GGA-PBEsol predicts that the M'-LuTaO4 (010) surface (16.2 Å thick film) has an ionization potential (IP) of 7.71 eV.